{"compound": "α-Al2O3", "space_group": "R-3c, no. 167", "system": "complex of N on the O site and Zr on the Al site, charge -1, spin 1/2, about C1 symmetry, nucleus: O with 3 Al at 1.79 to 1.99 Å and 1 Zr at 2.09 Å, 2.09 Å from the atom with the most spin", "method": "HSE", "principal ¹⁷O hyperfine value (smallest in size) [MHz]": 5.70, "principal ¹⁷O hyperfine value (middle in size) [MHz]": 6.28, "principal ¹⁷O hyperfine value (largest in size) [MHz]": -9.78, "core-polarization part of the isotropic ¹⁷O hyperfine coupling [MHz]": 2.78}
{"compound": "rutile TiO2", "space_group": "P42/mnm", "system": "Mn on Ti's site, charge +1, spin 2, about C1 symmetry, nucleus: O with 1 Mn at 1.96 Å and 2 Ti at 2.19 Å, 1.96 Å from the atom with the most spin", "method": "HSE", "remark": "a lower, rearranged state exists", "principal ¹⁷O hyperfine value (smallest in size) [MHz]": 18.6, "principal ¹⁷O hyperfine value (middle in size) [MHz]": 20.9, "principal ¹⁷O hyperfine value (largest in size) [MHz]": -76.8, "core-polarization part of the isotropic ¹⁷O hyperfine coupling [MHz]": 27.1}
{"compound": "HfO2", "space_group": "Pca21", "system": "Ta on Hf's site, charge -1, spin 1, about C1 symmetry, nucleus: O with 2 Hf at 2.08 Å and 1 Ta at 2.12 Å, 2.12 Å from the atom with the most spin", "method": "HSE", "remark": "the electron may be partly the host's own", "principal ¹⁷O hyperfine value (smallest in size) [MHz]": 2.03, "principal ¹⁷O hyperfine value (middle in size) [MHz]": 3.47, "principal ¹⁷O hyperfine value (largest in size) [MHz]": 6.37, "core-polarization part of the isotropic ¹⁷O hyperfine coupling [MHz]": 0.34}
{"compound": "monoclinic ZrO2", "space_group": "P21/c", "system": "Cl on O's site next to a vacancy of O, charge +2, spin 1/2, on the O site with 3 Zr at a mean 2.09 Å and the O site with 3 Zr at a mean 2.09 Å, about C1 symmetry, nucleus: O with 4 Zr at 2.09 to 2.27 Å, 2.09 Å from the atom with the most spin", "method": "HSE", "principal ¹⁷O hyperfine value (smallest in size) [MHz]": -5.15, "principal ¹⁷O hyperfine value (middle in size) [MHz]": -5.25, "principal ¹⁷O hyperfine value (largest in size) [MHz]": -9.72, "core-polarization part of the isotropic ¹⁷O hyperfine coupling [MHz]": 0.90}
{"compound": "rutile GeO2", "space_group": "P4_2/mnm, no. 136", "system": "oxygen divacancy, charge +1, spin 1/2, about C2h symmetry, nucleus: O with 3 Ge at 1.86 to 1.97 Å, 1.97 Å from the atom with the most spin, mean of 4 alike", "method": "HSE", "principal ¹⁷O hyperfine value (smallest in size) [MHz]": -44.3, "principal ¹⁷O hyperfine value (middle in size) [MHz]": -45.0, "principal ¹⁷O hyperfine value (largest in size) [MHz]": -66.2, "core-polarization part of the isotropic ¹⁷O hyperfine coupling [MHz]": 4.93}
{"compound": "β-Ga2O3", "system": "complex of Al on the Ga site and Fe on the Ga site, charge +1, spin 2, on the Ga site with 6 O at a mean 2.00 Å and the Ga site with 6 O at a mean 2.00 Å, about C1 symmetry, nucleus: O with 1 Fe at 1.86 Å and 2 Ga at 1.88 to 1.89 Å, 1.86 Å from the atom with the most spin", "method": "HSE", "remark": "the ground state is unsure", "principal ¹⁷O hyperfine value (smallest in size) [MHz]": -1.26, "principal ¹⁷O hyperfine value (middle in size) [MHz]": -5.63, "principal ¹⁷O hyperfine value (largest in size) [MHz]": -12.3, "core-polarization part of the isotropic ¹⁷O hyperfine coupling [MHz]": 1.40}
{"compound": "wurtzite ZnO", "space_group": "P63mc", "system": "Ag on Zn's site next to Na on Zn's site, charge -1, spin 1/2, about Cs symmetry, nucleus: O with 3 Zn at 1.93 to 1.97 Å and 1 Ag at 2.12 Å, 2.12 Å from the atom with the most spin", "method": "HSE", "remark": "sensitive to the k-mesh", "principal ¹⁷O hyperfine value (smallest in size) [MHz]": 2.06, "principal ¹⁷O hyperfine value (middle in size) [MHz]": 2.89, "principal ¹⁷O hyperfine value (largest in size) [MHz]": -34.5, "core-polarization part of the isotropic ¹⁷O hyperfine coupling [MHz]": 9.82}
{"compound": "MgO", "space_group": "Fm-3m, no. 225", "system": "complex of Ga on the Mg site and a missing O atom, charge 0, spin 1/2, about C4v symmetry, nucleus: O with 5 Mg at 2.09 to 2.10 Å and 1 Ga at 2.34 Å, 2.34 Å from the atom with the most spin", "method": "HSE", "principal ¹⁷O hyperfine value (smallest in size) [MHz]": -56.2, "principal ¹⁷O hyperfine value (middle in size) [MHz]": -56.2, "principal ¹⁷O hyperfine value (largest in size) [MHz]": -75.6, "core-polarization part of the isotropic ¹⁷O hyperfine coupling [MHz]": 4.25}
{"compound": "HfO4Si", "space_group": "I4_1/amd, no. 141", "system": "complex of La on the Hf site and La on the Hf site, charge 0, spin 1, about C1 symmetry, nucleus: O with 1 Si at 1.61 Å and 2 La at 2.35 to 2.39 Å, 5.57 Å from the atom with the most spin", "method": "HSE", "remark": "the defect's images may have set the spin's place", "principal ¹⁷O hyperfine value (smallest in size) [MHz]": 16.9, "principal ¹⁷O hyperfine value (middle in size) [MHz]": 17.6, "principal ¹⁷O hyperfine value (largest in size) [MHz]": -70.6, "core-polarization part of the isotropic ¹⁷O hyperfine coupling [MHz]": 24.8}